Calculated properties

CCSD(T)//ωB97X-D3(BJ) predicts that the gas-phase dissociation n-C4H10 → CH3CHCH2CH3 + H (parent molecule: butane) (remark: not checked against measurements) has a bond dissociation energy at 0 K of 4.17 eV.